{"compound": "amorphous SiO2 with 4.1 OH per nm²", "system": "reaction O-H* + SiHCl3 → O-SiHCl2* + HCl (first ligand exchange), 1.45 nm² cell", "method": "transition-state theory on r²SCAN+rVV10", "remark": "this method missed its lab check on barriers; one patch of a glass that a learned potential made", "log10 of the reaction rate per free site in s⁻¹ from the gas at 1 Torr and 100 °C": -4.2, "log10 of the reaction rate per free site in s⁻¹ from the gas at 1 Torr and 200 °C": -3.3, "log10 of the reaction rate per free site in s⁻¹ from the gas at 1 Torr and 300 °C": -2.6, "log10 of the reaction rate per free site in s⁻¹ from the gas at 1 Torr and 400 °C": -2.2, "log10 of the surface reaction rate constant in s⁻¹, starting from the adsorbed state, at 100 °C": -0.6, "log10 of the surface reaction rate constant in s⁻¹, starting from the adsorbed state, at 200 °C": 1.9}
{"compound": "H-terminated Si(100)-(2×1), one H per dimer atom", "system": "etch step H2O2(g) → H2O (near the surface, with no covalent bond to it) + O (on its neighbour Si and the site's own Si), with the surface's Si-Si (the named bond) parted (the first reaction of H2O2 near the Si-Si back bond of (*Si)2(*SiH)SiF), surface unit cell of 1.18 nm²", "method": "transition-state theory on HSE06-D3(BJ)//r²SCAN+rVV10", "remark": "r2SCAN+rVV10 missed its lab check on barriers; another bond may react more easily", "log10 of the reaction rate per free site (s⁻¹) from the gas at 1 Torr and 25 °C": -9.0, "log10 of the reaction rate per free site (s⁻¹) from the gas at 1 Torr and 250 °C": -4.4, "log10 of the reaction rate per free site (s⁻¹) from the gas at 1 Torr and 600 °C": -1.7, "log10 of the surface reaction rate constant in s⁻¹ at 25 °C, from the adsorbed state": -3.6, "log10 of the surface reaction rate constant in s⁻¹ at 250 °C, from the adsorbed state": 3.1, "log10 of the surface reaction rate constant in s⁻¹ at 600 °C, from the adsorbed state": 6.7}
{"compound": "clean Si(001)-2×1, with its top two layers of Ge", "system": "reaction GeH4(g) → GeH3* + H* (dissociative adsorption) at the two atoms of one dimer (bare Ge and bare Ge), 2.36 nm² cell", "method": "transition-state theory on RPBE//r²SCAN+rVV10", "remark": "r2SCAN+rVV10 missed its lab check on barriers", "log10 of the reaction rate per free site in s⁻¹ from the gas at 1 Torr and 400 °C": -3.5, "log10 of the reaction rate per free site in s⁻¹ from the gas at 1 Torr and 600 °C": -1.9, "log10 of the reaction rate per free site in s⁻¹ from the gas at 1 Torr and 800 °C": -0.9, "log10 of the reaction rate per free site in s⁻¹ from the gas at 1 Torr and 1000 °C": -0.1}